| formula | system | functional | remark | result |
|---|---|---|---|---|
| Ge(111), with one H on each top Ge atom | etch step (*Ge)2GeBr2 + HBr(g) → (*Ge)GeBr3 + *GeH (HBr breaking the Ge-Ge back bond; once the site has reacted with 1 HBr), 1.25 nm² cell | HSE06-D3(BJ)//r2SCAN+rVV10 | r2SCAN+rVV10 missed its lab check on barriers | ΔE‡ relative to the adsorbed reactants 1.84 eV; TS energy relative to isolated reactants 1.51 eV; energy barrier for the reverse reaction 1.61 eV |
| amorphous SiO2 surface with OSiMe3 and OH coverages of 2.1 and 2.1 nm⁻², respectively | etch step (*O)3Si(OSi(CH3)3) + HCl(g) → (*O)3SiCl + Si(CH3)3(OH)(g) (HCl replacing OSi(CH3)3), surface Si with pre-reaction bonds to O of 1.59, 1.61, 1.65 and 1.65 Å, of which the 1.59 Å one breaks, lateral cell area 1.45 nm² | HSE06-D3(BJ)//r2SCAN+rVV10 with a CCSD(T) cluster correction | r2SCAN+rVV10 missed its lab check on barriers; a higher saddle may lie on the way; one patch of a glass that a learned potential made; one site of one small amorphous model; the saddle covers only a later part of the step | ΔE‡ relative to the adsorbed reactants 1.58 eV; TS energy relative to isolated reactants 1.19 eV |